Simulation summary

HgZn3S3Se (space group R3m)
functional: r²SCAN
V/N: 21.8 Å³ per atom

HgSnSe2 (space group R3m, No. 160), two-dimensional (2D) nanosheet, 1 layer
functional: HSE06
remark: doubtful
ionisation energy: 5.20 eV

MoCuAl4 (space group P4/mmm), Co substituting for Cu, 1 in 4
functional: HSE06
ΔE_sub: 0.29 eV

MoZrO4 (space group Cmmm, No. 65)
functional: HSE06
maximum local spin moment: 1.299 μB

AuIrRhRuMg4 (space group P2/m, No. 10)
functional: GGA-PBEsol
V/N: 15.1 Å³ per atom

Zn12CuAg3 (space group P4/mmm, No. 123)
functional: HSE06
DOS within ~0.4 eV of EF: 0.243 states/eV per atom

Bi2PdCa6(10-10) surface (space group P-62m, No. 189), 14.5 Å film
functional: r2SCAN+SOC
work function: 2.83 eV

CuNb6P2 (space group P-62m, No. 189)
functional: GGA-PBEsol
bulk modulus B0: 208 GPa

GaSc3Y2N6 (space group C2/m, No. 12)
functional: HSE06
E_form: -1.57 eV per atom

AuPdCa (space group C2/m, No. 12), neutral vacancy on the Pd sublattice (V_Pd), 36-atom cell
functional: r2SCAN+D3(BJ)
DOS within ~0.4 eV of EF: 0.349 states/eV per atom

Hg3Eu (space group P63/mmc, No. 194)
functional: r2SCAN+SOC
remark: not the ground state
DOS within ~0.2 eV of EF: 0.954 states/eV per atom
maximum local spin moment: 6.504 μB
maximum absolute m_orb over all atomic sites: 0.272 μB

ordered Hf0.5Zr0.5Ga3 (space group P4/mmm, No. 123), neutral vacancy on the Ga sublattice (V_Ga) (next to 8 Ga, 2 Hf and 2 Zr), 32-atom cell, from the pure elements
functional: HSE06
remark: doubtful: it includes the strain energy of another functional's geometry
ΔEf: 0.29 eV

AlCa2Sr(110) surface (space group P4mm, No. 99), 10.9 Å film
functional: r²SCAN
γ_surf: 0.54 J m⁻²

Cd2MgSe3 (space group C2/m, No. 12)
functional: HISS+SOC
calculated band gap: 1.19 eV

RuPtZnAl (space group F-43m), (110) surface, 17.0 Å film
functional: r2SCAN+SOC
remark: doubtful
DOS within ~0.2 eV of EF: 0.450 states/eV per atom

K3Nb2BiO9 (space group P-3m1), neutral Nb vacancy, 30-atom cell
functional: GGA-PBEsol
net magnetic moment of the simulation cell (spin only): 5 μB